Simulation summary

crystal	symmetry	case	functional	remark	result
silver interstitial in amorphous Ni60Nb40	-	geometry-optimized from the largest cavities, site average	r2SCAN	a learned potential made the glass	electrons lost by Ag at its resting site (Bader analysis) -0.57 e; Bader volume of Ag at its equilibrium site 16.6 Å³; atomic magnetic moment of Ag at a local energy minimum 0 μB; relaxed NN distance around Ag 2.52 Å
TiSi	Pnma	Ag on Ti's site	r2SCAN	-	partial charge on silver from Bader analysis -0.16 e; Ag magnetic moment 0 μB; trace of the relaxation volume tensor 4.7 Å³; d_min(Ag-Si) 2.53 Å; d_min(Ag-Ti) 3.11 Å
Nb	Im-3m	Ag diffusion via vacancies, substitutional on the Nb site, paired with V_Nb	r2SCAN	-	silver Bader net charge in the minimum-energy state -1.19 e; magnetic moment of Ag in the lowest-energy state 0 μB; relaxation volume in the lowest-energy state -8.9 Å³; minimum Ag-Nb distance in the ground state 2.89 Å